Computed values

1. Sc2Ti4O9 (space group P-3c1): r²SCAN (remark: the magnetic order is undecided) largest local moment 0.62 Bohr magnetons, μ0M 0.15 T, magnitude of the spin polarization at the Fermi level 82 %